First-principles data

Q: What does r²SCAN give for CrMnAsO₆ (P312, trigonal)?
A: The magnetic moment is 0.00 μB/atom.

Task: estimate the r²SCAN result for Nb₅Ge₃B (P6₃/mcm, hexagonal).
Answer: magnetic moment 0.00 μB/atom

Q: What does r²SCAN give for AlNiU (P-62m, hexagonal)?
A: The magnetic moment is 0.00 μB/atom.

Q: What does r2SCAN+U give for RhNi₂LiO₄ (Cmmm, orthorhombic)?
A: The magnetic moment is 0.00 μB/atom.

Q: What does r2SCAN+rVV10 give for TlSb (Pm-3m, cubic)?
A: The magnetic moment is 0.00 μB/atom.

Q: What does r²SCAN give for NbCo3Rh4 (P4/mmm)?
A: The magnetic moment is 1.00 μB/atom.

Task: estimate the r2SCAN+U result for Ni₉O₁₀ (Cmmm, orthorhombic).
Answer: magnetic moment 0.00 μB/atom

Q: What does r²SCAN give for Pd₂Sc (I4/mmm, tetragonal)?
A: The magnetic moment is 0.00 μB/atom.

Q: What does r²SCAN give for Ag₃CsTe₂ (P-3m1, trigonal)?
A: The magnetic moment is 0.00 μB/atom.

Task: estimate the HSE result for LuAgK₂Cl₆ (Fm-3m, cubic).
Answer: magnetic moment 0.00 μB/atom

Q: What does HSE give for RbSc2F7 (P4/mmm)?
A: The magnetic moment is 0.00 μB/atom.

Task: estimate the r²SCAN result for GdZrTc4 (P-3m1) (remark: the magnetic order is undecided).
Answer: magnetic moment 0.00 μB/atom

Task: estimate the HSE result for Ba₂Fe₅O₁₁B (P3, trigonal).
Answer: magnetic moment 0.26 μB/atom

Task: estimate the r²SCAN result for LuPd2Al (P63/mmc).
Answer: magnetic moment 0.00 μB/atom

Task: estimate the r²SCAN result for Fe₂OCl₄ (Pmmn, orthorhombic).
Answer: magnetic moment 0.00 μB/atom

Q: What does optB86b-vdW give for SnO (R3c)?
A: The magnetic moment is 0.00 μB/atom.

Q: What does r2SCANh give for Mg₂SrP₂ (P-3m1, trigonal)?
A: The magnetic moment is 0.00 μB/atom.

Task: estimate the r²SCAN result for Ru₅FeTi₂B₂ (P4/mbm, tetragonal).
Answer: magnetic moment 0.00 μB/atom

Q: What does GGA-PBE give for GaSrGeH (P3m1, trigonal)?
A: The magnetic moment is 0.00 μB/atom.

Task: estimate the GGA-PBE result for calcite-type MnCO₃.
Answer: magnetic moment 0.00 μB/atom

Task: estimate the GGA-PBE result for NiLu₄ (P2₁/c, monoclinic).
Answer: magnetic moment 0.00 μB/atom

Task: estimate the r2SCAN+rVV10 result for Rb2Nb2P2S11 (P21/m).
Answer: magnetic moment 0.00 μB/atom

Q: What does r²SCAN give for Li₅N₂ (I4₁/amd, tetragonal)?
A: The magnetic moment is 0.14 μB/atom.

Q: What does r2SCAN+U+rVV10 give for Cs2NiCl5 (P4/mmm)?
A: The magnetic moment is 0.00 μB/atom.

Q: What does r2SCAN+rVV10 give for BiTl₃S₃ (R3m, rhombohedral)?
A: The magnetic moment is 0.00 μB/atom.

Task: estimate the GGA-PBE result for TiBeO₃ (R-3c, rhombohedral).
Answer: magnetic moment 0.00 μB/atom

Task: estimate the r2SCAN+rVV10 result for CuK₄O₂Br₂ (Ibam, orthorhombic).
Answer: magnetic moment 0.00 μB/atom

Task: estimate the r²SCAN result for Hf5NiOs4 (P4/mmm).
Answer: magnetic moment 0.00 μB/atom

Task: estimate the r2SCAN+rVV10 result for Mn₂NiI₂ (P-3m1, trigonal).
Answer: magnetic moment 0.00 μB/atom

Task: estimate the r²SCAN result for Mn₂Cu₂SiTe₅ (C2, monoclinic).
Answer: magnetic moment 0.00 μB/atom

Q: What does GGA-PBE give for Ce₂SbN₂ (I4/mmm, tetragonal)?
A: The magnetic moment is 0.00 μB/atom.

Q: What does r²SCAN give for witherite (BaCO3) (Pnma)?
A: The magnetic moment is 0.00 μB/atom.